Simulation summary

At the PBE+D3(BJ) level, a sheet of MnBiInTe4 in R3m (1 layer) shows a ΔEf of -0.14 eV atom⁻¹.
According to r2SCAN, an ultrathin sheet of SnTiSSe₃ has a WF of 6.00 eV.
According to rSCAN, SrKCl₃ in P4/mbm has a calculated electronic band gap of 5.29 eV.
According to PBE, indium arsenide (InAs) in Imm2 (at a (110) biaxial strain of +3%) has a unit-cell parameter a of 4.283 angstrom, a length of lattice vector b of 4.496 angstrom and a c lattice constant of 6.359 angstrom.